Simulation summary

Calculations on vitreous ZrSiO4 (cell size: 108 atoms, number of cells: 5) with rev-vdW-DF2 on r2SCAN+rVV10 geometries (remark: a learned potential made the glass) yield a calculated median gap at Γ with tail states of 3.85 eV.
Calculations on vitreous Y2O3 (cell size: 105 atoms, number of cells: 5) with r2SCAN+rVV10 (remark: a learned potential made the glass) yield a calculated median gap at Γ with tail states of 4.14 eV.
Calculations on organosilicate glass (SiCOH) with 25% of its bridges as Si-CH2-Si (Si32C16O48H32 model) (cell size: 128 atoms, number of cells: 5) with rev-vdW-DF2 on r2SCAN+rVV10 geometries (remark: the glass is a bond-switching model) yield a calculated median gap at Γ with tail states of 4.61 eV.
With r2SCAN on r2SCAN+rVV10 geometries, we obtain for hydrogen-free a-SiOC containing 9 at.% carbon (Si42C10O64 cell) (cell size: 116 atoms, number of cells: 5) (remark: the glass is a bond-switching model) a calculated median gap at Γ with tail states of 5.12 eV.